Calculated properties

A complex of a beryllium-on-aluminum substitution and a titanium-on-aluminum substitution (BeAl–TiAl) in w-AlN (charge +1, spin 1/2, about Cs symmetry, nucleus: N with 4 Al at 1.89 to 1.90 Å, 2.89 Å from the atom with the most spin, mean of 2 alike) was studied in hybrid DFT (HSE06), where its principal ¹⁴N hyperfine value (smallest in size) equals 1.01 MHz, its principal ¹⁴N hyperfine value (middle in size) equals 1.05 MHz, its principal ¹⁴N hyperfine value (largest in size) equals 8.45 MHz and its core-polarization part of the isotropic ¹⁴N hyperfine coupling equals -2.31 MHz.